At the DFT (LDA) level, tetragonal Y<sub>2</sub>Pt<sub>2</sub>Bi in P4/mbm shows a calculated band gap of 0.00 eV.
According to r2SCAN+rVV10, B3 aluminum phosphide has a calculated widest gap near the Fermi level of 1.867 eV and a calculated gap between filled and empty levels of 1.867 eV. As measured, AlP (F-43m) has a band gap of 2.45 eV (300 K, indirect).
At the r2SCAN+SOC level, a (010) slab of orthorhombic TaRh<sub>6</sub>Pt<sub>5</sub> in Cmmm (11.6 Å thin film) shows a work function of 5.15 eV.
According to hybrid DFT (HSE06), Bi substituting for Si in gittinsite (CaZrSi<sub>2</sub>O<sub>7</sub>) (1 of 6 replaced) has a substitution energy of 8.16 eV.
At the r2SCAN+D3(BJ)-ATM level, a (101) slab of tetragonal Sc<sub>5</sub>Ag<sub>4</sub>Zn in P4/mmm (6.6 Å thin film) shows a surface energy of 1.64 J/m2.
According to hybrid DFT (HSE06), a 2D sheet of scandium iodide has an electron affinity of 3.61 eV.
According to DFT (r2SCAN), rhombohedral Pd<sub>2</sub>CuIn<sub>4</sub> in R-3m has a lattice constant a of 4.269 Å, a lattice constant c of 27.49 Å, a density of 8.446 g/cm³, a mean distance to the nearest neighbour of 2.670 Å and a shortest distance between two atoms of 2.584 Å.
According to DFT (r2SCAN), triclinic Sc<sub>4</sub>Ta<sub>2</sub>BC<sub>3</sub> in P1 has a density of 6.517 g/cm³, a mean distance to the nearest neighbour of 2.190 Å, a lattice constant a of 5.641 Å, a lattice constant b of 5.655 Å, a lattice constant c of 5.665 Å and a mean distance from C to its 6 nearest neighbours of 2.281 Å.
At the hybrid DFT (HSE06) level, a (010) slab of orthorhombic LiCNS in Pnma (5.4 Å thin film) (remark: doubtful: the cells may differ in a second way, such as a distortion that only some of them made, so their differences needn't come from the stated change) shows an ionization energy of 7.26 eV.
According to DFT (r2SCAN), the (10-10) surface of Hf3Ti3GeSi2 in P-62m (6.0 Å film) has a mean distance to the nearest neighbour of 2.647 Å, a distance between the film's outermost nuclei of 4.645 Å and a shortest distance between two atoms of 2.577 Å.
According to hybrid DFT (HSE06), a (010) slab of monoclinic NaMn<sub>3</sub>O<sub>6</sub> in C2/m (12.6 Å thin film) has an electron affinity of 3.62 eV.
At the HISS level, the (001) surface of Pd6Al5 in Immm (6.4 Å film) (remark: doubtful: it includes the strain energy of another functional's geometry) shows a surface energy of 1.40 J/m2.